First-principles data

Pd₂W (Immm, No. 71), (001) biaxial strain, ε = +2% / r2SCAN / D(E) averaged from about 0.2 eV below to about 0.2 eV above E_F: 0.551 states/eV per atom / ⟨v_F⟩: 5.317 10⁵ m/s / E(ε) − E(0): 17.91 meV/atom / direction-averaged in-plane stress σ_ip (positive for tension): 9.301 GPa
Sn₂Na₅ (R3̄m, No. 166) / BEEF-vdW / D(E) averaged from about 0.2 eV below to about 0.2 eV above E_F: 0.274 states/eV per atom
Lu3C2 (P-3m1) / r2SCAN / D(E) averaged from about 0.2 eV below to about 0.2 eV above E_F: 0.387 states/eV per atom / orientationally averaged unscreened plasma frequency: 2.073 eV / ω_p (basal plane): 2.460 eV / c-axis unscreened plasma energy: 0.888 eV / direction-averaged resistivity scaling figure of merit (ρ_0λ): 33.70 10⁻¹⁶ Ω m² / in-plane ρ_0 × λ (⊥ c): 24.18 10⁻¹⁶ Ω m²
AlRhRu₂ (P2/m, No. 10) / r2SCAN / D(E) averaged from about 0.2 eV below to about 0.2 eV above E_F: 1.038 states/eV per atom / ⟨v_F⟩: 3.447 10⁵ m/s / orientationally averaged unscreened plasma frequency: 6.144 eV / direction-averaged resistivity scaling figure of merit (ρ_0λ): 6.519 10⁻¹⁶ Ω m²
Pd₃VTi₂Ge₃ (Amm2, No. 38) / HSE06 (remark: not the ground state; doubtful) / D(E) averaged from about 0.2 eV below to about 0.2 eV above E_F: 0.509 states/eV per atom
CaCo2Ge2 (I4/mmm) / optB88-vdW / D(E) averaged from about 0.2 eV below to about 0.2 eV above E_F: 0.466 states/eV per atom
PbGe2Si7 (R3m) / HSE06 / D(E) averaged from about 0.2 eV below to about 0.2 eV above E_F: 0.070 states/eV per atom
Rh₃Sc₂Y (P4/mmm, No. 123) / LDA (remark: doubtful) / D(E) averaged from about 0.2 eV below to about 0.2 eV above E_F: 0.358 states/eV per atom